Computed values

the gas-phase reaction Si(NMe2)(OiPr)3 → Si(NMe2)(OiPr)2 + OiPr / CCSD(T)//PBE0-D3(BJ) (remark: not checked against measurements) / DH_298 (bond dissociation enthalpy) 529.3 kJ mol⁻¹
gas-phase oxygen transfer Rh(acac) + N2O → RhO(acac) + N2, acac: acetylacetonate / transition-state theory with Eckart tunneling on ωB97M-V//ωB97X-D3(BJ) (remark: this method missed its lab check on rates; a ground state's spin is unsure) / base-10 logarithm of the limiting high-pressure rate constant k$_∞$ in cm³ molecule⁻¹ s⁻¹ at 100 °C -20.9 / base-10 logarithm of the limiting high-pressure rate constant k$_∞$ in cm³ molecule⁻¹ s⁻¹ at 200 °C -19.4 / base-10 logarithm of the limiting high-pressure rate constant k$_∞$ in cm³ molecule⁻¹ s⁻¹ at 300 °C -18.5 / base-10 logarithm of the limiting high-pressure rate constant k$_∞$ in cm³ molecule⁻¹ s⁻¹ at 400 °C -17.8
a-InGaZnO$_4$ cooled at a rate of 3 × 10¹² K/s, O atom (bonded to 1 In, 1 Ga and 1 Zn; 3.46 Å from the defect) at an O vacancy holding two H (charge 0; as two H on metals; the missing O was bonded to 2 In and 1 Ga; nearest metals Ga at 1.9 Å, In at 2.0 Å, In at 2.5 Å, Zn at 3.1 Å and Ga at 3.4 Å) / r²SCAN (remark: not checked against measurements; a learned potential made the glass; with the core hole its sign may differ) / initial-state O 1s binding energy relative to the average for oxygen in the defect-free film -0.21 eV / change in the atom's initial-state O 1s binding energy on introducing the defect 0.11 eV
clean (110)-oriented NiAl surface, C atom (bonded to 3 H and C; 3.7 Å above the adsorbate-free surface's top heavy atom) of intact adsorbed iPrOH, coverage 1.08 per nm² / RPBE ΔSCF on r2SCAN+rVV10 geometries (remark: not checked against measurements; the hole is probably overscreened in this small cell) / core-level C 1s binding-energy shift (relative to C bonded to 3 H and C in gaseous iPrOH, after adding the adsorbate-free surface's work function) -0.54 eV
P21/c monoclinic phase of Hf$_{0.5}$Zr$_{0.5}$O$_2$ with Y dopants on 12.5% of cation sites and Nb co-dopants on 12.5%, stress-free, one quasi-random Hf12Zr12Y4Nb4O64 cell / LDA / orientationally averaged static dielectric constant, clamped cell 19.9 / smallest eigenvalue of the static ε$_r$ tensor at zero strain change 16.0 / middle eigenvalue of the static dielectric tensor at fixed strain 20.8 / largest eigenvalue of the static dielectric tensor at fixed strain 23.0
gas-phase reaction GeF4(OMe2) → GeF4 + Me2O / a collision-limit estimate on CCSD(T)//PBE0-D3(BJ) (remark: not checked against measurements) / upper-bound log10 k(p→∞) at 200 °C, with k in s⁻¹ 12.7
gas-phase reaction TeH(NEt2) → TeH(NHEt) + C2H4 / transition-state theory on ωB97M-V//PBE0-D3(BJ) (remark: not checked against measurements) / log10 k∞ (s⁻¹) at 200 °C -17.0 / log10 k∞ (s⁻¹) at 300 °C -11.6 / log10 k∞ (s⁻¹) at 400 °C -7.9
5-layer MoS$_2$ slab with the stacking sequence AbA-BcB-CaC-AbA-BcB, sites lettered from the bottom, anions in capitals / rev-vdW-DF2 with spin-orbit coupling (remark: not checked against measurements) / valence band maximum at the Γ point with respect to the top-surface vacuum level -5.620 eV / VBM weight on layer 1 from the bottom 1 % / VBM weight on layer 2 from the bottom 7 % / VBM weight on layer 3 from the bottom 28 % / VBM weight on layer 4 from the bottom 47 % / VBM weight on layer 5 from the bottom 18 %
m-O$_2$Zr, $\mathrm{Mo_{Zr}}$, net spin 2 μB at charge 0 and 3 μB at charge -1 / HISS (remark: the host also self-traps holes; from an extrapolated curve; such barriers missed their lab check, and real ones can be far lower) / classical barrier for hole capture at charge state -1 (configuration-coordinate diagram) 2.35 eV
calcium substituted for lithium at the 180° domain wall on the (11$\bar{2}$0) plane of LiNbO$_3$ (space group R3c), the Y wall, charge +1, defect at (0.25, 0.25, 0.25) of the non-polar parent's rhombohedral cell, one defect per 82 Å² of wall / HSE06 on r2SCAN+rVV10 geometries (remark: not checked against measurements; uncorrected for its images' field, which can attract the wall) / barrier to the wall stepping through the defect in the more favourable direction 0.109 eV / migration barrier for the domain-wall step through the defect, harder direction 0.140 eV / overall activation energy for the domain wall to cross the defect, easier direction 0.249 eV / E$_a$ for domain-wall motion past the defect (overall, hard direction) 0.251 eV
AsIn, $\mathrm{F_{As}}$, charge +2, F relaxed off the site, no free-carrier scattering / PBEsol (partly with r2SCAN force constants) + T-matrix and Boltzmann transport (remark: the same calculation in r2SCAN missed its lab check on dopants that give free carriers; the defect's scattering is probably a little low; the host's gap nearly or wholly closes in this functional; rough, as a distortion around the defect is nearly unstable) / critical defect concentration for a 10% drop in κ$_L$ at 300 K 1.7e+18 cm⁻³ / critical defect concentration for a 50% drop in κ$_L$ at 300 K 3.3e+19 cm⁻³
O vacancy in the vicinity of the a-In$_3$GaZn$_2$O$_8$/a-HfO$_2$ interface, 2.0 Å into the amorphous HfO2 from interface 1, at a site bonded to 2 Hf + 1 Zn / TASK (remark: one site in one model; one charge is only metastable; not converged with the cell's size; a lower structure may be missing; the same calculation in HSE06 missed its lab check) / defect level (+2/0) above E$_V$ of a-In$_3$GaZn$_2$O$_8$ 2.13 eV
CCHCHO(ads) on Cu(111) / rev-vdW-DF2 (remark: this method missed its lab check) / formation energy referenced to gas-phase CH$_4$, H$_2$O and H$_2$ 5.08 eV
Si4O5N2 on Si(001), O atom (bonded to 2 Si at 1.61 to 1.63 Å with an angle of 126°; 3.3 Å from the defect's centre; 5.4 Å into the amorphous Si4O5N2 from the interface) at a Si dangling bond (backed by two N and one O) with added F (charge 0; 2.4 Å into the amorphous Si4O5N2 from the interface) in a stack / HSE06 ΔSCF (remark: atoms' shifts narrowly missed their lab check; one small model of the interface) / O 1s CLS vs. mean BE inside defect-free a-Si$_4$O$_5$N$_2$ -0.18 eV
pristine Ir(111), surface Ir atom (bonded to 9 Ir, and to Cr of the adsorbate; level with the adsorbate-free surface's top heavy atom; one of 2 alike) beside reacted Cr(CO)6 (split into C4CrO4 (on Ir) and 2 × CO (on Ir)), coverage 0.98 per nm² / r2SCAN ΔSCF on r2SCAN+rVV10 geometries (remark: its lab check passed, but had no case like this; other products may be lower) / binding energy of the Ir 4f7/2 photoemission line (zero at the Fermi level, calibrated using one measured line) 60.38 eV / ΔBE(Ir 4f7/2) vs. the substrate peak -0.43 eV / Ir 4f7/2 initial-state shift vs. the substrate line -0.44 eV / core-hole screening contribution to the Ir 4f7/2 BE shift relative to the substrate signal 0.01 eV
a-InZnO (In:Zn = 1:5), In atom (bonded to 4 O; to 5 O without the defect; 2.13 Å from the defect) at an O vacancy (charge +2; the missing O was bonded to 3 In; nearest metals In at 2.1 Å, In at 2.3 Å, In at 2.9 Å, Zn at 2.9 Å and Zn at 3.1 Å) / LAK on r2SCAN geometries (remark: such values missed their lab check, which had only other elements; a learned potential made the glass; includes a lasting rearrangement of the glass) / quadrupole coupling constant C_Q of ¹¹⁵In -272 MHz
dissociative ionization of gaseous GaH$_3$(AsH$_3$) by electron impact to give GaH$_3$ + AsH$_3$⁺ + 2 e⁻ / r2SCAN-D4//ωB97X-D3(BJ) (remark: not checked against measurements) / thermochemical threshold at 0 K 10.15 eV
pair of neutral Li and Ti atoms in vacuum, lowest electronic state found / scalar-relativistic r2SCAN / E(HOMO) at a distance of 1.3 Å -3.76 eV / E(HOMO) at a distance of 1.4 Å -3.73 eV / E(HOMO) at a distance of 1.5 Å -3.71 eV / E(HOMO) at a distance of 1.6 Å -3.69 eV / E(HOMO) at a distance of 1.8 Å -3.61 eV / E(HOMO) at a distance of 2 Å -3.39 eV
bcc Fe, $\mathrm{Si_{Fe}}$ / RPBE (remark: this method missed its lab check) / elastic dipole P, with P$_{ij}$ = P δ$_{ij}$ (positive for expansion of the host) 1.7 eV
aqueous cleavage of the In-O bond of In(OH)2(H2O)-OZn(OH)(H2O)2 (a cluster model of an oxide of In, Ga, Zn or Sn, such as IGZO or ITO) by HF, 3 further explicit waters, etchant at 1 mol/L, a path on which the metal first binds the new group / r2SCAN-D4/SMD//B3LYP-D4 (remark: this method missed its lab check; includes the metal's uptake of water; the metal may hold too few waters; forms with a further bridge, which can be much lower, were left out) / relative free energy of the product complex (PC) at 25 °C, with the sum of the isolated reactants set to zero -18.7 kJ mol⁻¹
C49 Si$_2$Zr, r2SCAN structure, axes c < a < b / LAK + Boltzmann transport with a constant relaxation time (remark: the same calculation in r2SCAN missed its lab check on Hall coefficients for a constant mean free path; a component's sign depends on the scattering that is assumed; so anisotropic that a polycrystal's value can lie far from the mean) / initial slope dρ_H/dB of the ordinary Hall resistivity for B ∥ a at 295 K (negative if electron-like) -15.4 ×10⁻¹⁰ m³/C / low-field ordinary Hall constant at 295 K for a field applied along the b direction (positive if hole-like) -0.926 ×10⁻¹⁰ m³/C / low-field ordinary R$_H$ (295 K, H ∥ c) -20.0 ×10⁻¹⁰ m³/C / direction-averaged initial slope dρ_H/dB of the ordinary Hall resistivity at 295 K (negative if electron-like) -12.1 ×10⁻¹⁰ m³/C
gaseous InHEt2⁻, doublet, anion of: diethylhydridoindium / ωB97X-D3(BJ) / vibrational zero-point energy 3.606 eV
a-InGaO (In:Ga = 3:1), O atom (bonded to 3 Ga; 3.07 Å from the defect) at an O vacancy holding two H (charge +2; as one H on metal and a hydroxyl; the missing O was bonded to 1 In and 2 Ga; nearest metals In at 1.8 Å, Ga at 1.8 Å, Ga at 2.7 Å, Ga at 2.9 Å and Ga at 3.5 Å) / r²SCAN (remark: such values missed their lab check; a learned potential made the glass) / ¹⁷O quadrupolar coupling constant C_Q 7.05 MHz / EFG tensor asymmetry 0.24
antiparallel 2L HfSe$_2$ at the AbC AcB → AbC BaC sliding midpoint, at -2% biaxial strain, sites lettered from the bottom, anions in capitals / rev-vdW-DF2 (remark: not checked against measurements; rough, as the gap is nearly or fully closed; sensitive to the choice of valence shells) / stacking energy ΔE$_{stack}$ relative to the AbC AcB registry 12.69 meV per unit cell / interlayer spacing d (between the facing atomic planes) 3.185 angstrom
LiNbO3-type LiO$_3$Ta, $\mathrm{Ru_{Ta}}$ / G₀W₀@r2SCAN + r2SCAN relaxation energies (remark: less sure for a partly filled d or f shell; a charge may not be stable; the host's gap is unsure; not converged with the cell's size; not checked against measurements) / (+3/+2) defect level above the top of the valence band 1.17 eV
monoclinic Al$_7$BN$_8$ (Cm, monoclinic), $\mathrm{Zn_{i}}$, an ordered alloy / r²SCAN / shortest Zn–N separation, defect charge +2 1.90 angstrom / shortest Zn–B separation, defect charge 0 1.88 angstrom
gaseous ZnCl2(AsH3)⁻, doublet, anion of: (arsine)dichlorozinc / ωB97X-D3(BJ) / distance between the central Zn atom and a coordinating Cl atom 2.307 angstrom / distance between the zinc and arsenic atoms 2.961 angstrom / smallest As–Zn–Cl bond angle 80 degrees / largest As–Zn–Cl bond angle 81 degrees / Cl-Zn-Cl bond angle 114 degrees
c-BN, $\mathrm{P_{i}}$ / r²SCAN (remark: the spin is unsure; a lower state may be missing; the guest may have taken a host atom's site) / number of unpaired electrons (q = +3) 0.0 / number of unpaired electrons (q = +1) 0.0
amorphous indium gallium zinc oxide with an atomic ratio of In:Ga:Zn = 1:3:6, Ga atom (bonded to 4 O at 1.84 to 1.87 Å), defect-free, quenched sample 4 / r2SCAN with semicore states (remark: such values missed their lab check; a learned potential made the glass) / gallium-71 quadrupolar coupling C_Q -10.2 MHz
the gas-phase dissociative ionization e⁻ + HCOCl → HCO + Cl⁺ + 2 e⁻ / ωB97M-V//ωB97X-D3(BJ) (remark: not checked against measurements) / thermochemical threshold at 0 K 16.53 eV
amorphous-Al$_2$O$_3$/β-Ga$_2$O$_3$($\bar{2}$01) stack, Ga atom (bonded to 4 O at 1.77 to 2.08 Å; 5.0 Å from the defect's centre; 0.2 Å into the β-Ga2O3 from the interface) at an O vacancy with added H (charge +3; 4.6 Å into the β-Ga2O3 from the interface) in a stack / HSE06 (remark: one small model of the interface; the glass has partly ordered; includes a wider rearrangement of the stack; atoms move off their sites; the passivant doesn't stay bonded at the defect) / ground-state intrinsic atomic orbital (IAO) charge on the gallium atom 1.16 e
gas-phase ion-pair formation e⁻ + Ga(hfac) → Ga⁺ + hfac⁻ + e⁻, hfac: hexafluoroacetylacetonato / ωB97M-V//ωB97X-D3(BJ) (remark: not checked against measurements) / thermochemical threshold at 0 K 6.49 eV